DFT results

KCd2BS4 [I-42m] was studied in DFT-HSE06, where its theoretical least direct gap equals 2.31 eV.
Within r2SCANh, Mg5CdS6 [P3m1] is found to have a volume of 23.1 Å³/atom.